DFT results

W3Mo4 (R-3m)
functional: DFT (PBEsol)
average DOS within approximately ±0.2 eV of the Fermi level: 0.779 states/eV per atom

PbCdTe₂ (No. 166), +1% biaxial strain in the (11-20) plane, other dimensions held
functional: DFT (PBEsol)
average DOS within approximately ±0.2 eV of the Fermi level: 0.130 states/eV per atom
strain-induced change in total energy: 1.815 meV atom⁻¹
direction-averaged in-plane stress σip (positive for tension): 1.077 GPa

SrZn₂Sb₂ (No. 164), on the lattice of CaZn2Sb2
functional: DFT (PBEsol)
remark: doubtful
average DOS within approximately ±0.2 eV of the Fermi level: 0.032 states/eV per atom

BaSrAl₇Ge (No. 99)
functional: DFT (PBE)
average DOS within approximately ±0.2 eV of the Fermi level: 0.346 states/eV per atom

HfZrTiN₃ (No. 156)
functional: r2SCAN meta-GGA
average DOS within approximately ±0.2 eV of the Fermi level: 0.340 states/eV per atom

ScNbPS₂ (No. 160), -1.5% biaxial strain in the (0001) plane
functional: PBE+D3(BJ)
average DOS within approximately ±0.2 eV of the Fermi level: 0.414 states/eV per atom
strain-induced change in total energy: 4.942 meV atom⁻¹
direction-averaged in-plane stress σip (positive for tension): -2.793 GPa

Ti2AlN (P63/mmc), -0.5% biaxial strain in the (10-10) plane
functional: DFT (PBEsol)
average DOS within approximately ±0.2 eV of the Fermi level: 0.458 states/eV per atom
strain-induced change in total energy: 0.719 meV atom⁻¹
direction-averaged in-plane stress σip (positive for tension): -1.866 GPa

CrPbO₄ (No. 65), +1% biaxial strain in the (001) plane
functional: DFT (PBE)
average DOS within approximately ±0.2 eV of the Fermi level: 0.375 states/eV per atom
spin polarisation in the vicinity of the Fermi level: 95.84 %
largest single-site spin moment (m_max): 1.833 Bohr magnetons

Ni₅Al₃ (No. 65)
functional: DFT (PBEsol)
average DOS within approximately ±0.2 eV of the Fermi level: 0.472 states/eV per atom

PtCuAl3 (P-3m1)
functional: DFT (PBEsol)
average DOS within approximately ±0.2 eV of the Fermi level: 0.175 states/eV per atom

rutile VO₂ (No. 136), +2.4% uniaxial strain along [001]
functional: DFT (PBE)
average DOS within approximately ±0.2 eV of the Fermi level: 0.515 states/eV per atom
spin polarisation in the vicinity of the Fermi level: 99.83 %
largest single-site spin moment (m_max): 1.190 Bohr magnetons

Mo₂BC (No. 119)
functional: DFT (PBEsol)
average DOS within approximately ±0.2 eV of the Fermi level: 0.453 states/eV per atom